DFT results

Q: What does r²SCAN give for the 12 O atoms (those within 4 Å of the defect) at an O vacancy (charge +2; the missing O was bonded to 1 In, 1 Ga and 1 Zn; nearest metals Ga at 2.2 Å, In at 2.3 Å, Zn at 2.3 Å, Zn at 2.7 Å and Zn at 3.2 Å) in amorphous InGaZnO4 (cooled at 3 K/ps) (remark: not checked against measurements; a learned potential made the glass; without the cell's charged background, about 0.2 eV higher per unit of positive charge)?
A: The average O 1s XPS binding-energy shift (initial-state approximation, referenced to the same atoms without the defect) is 0.15 eV.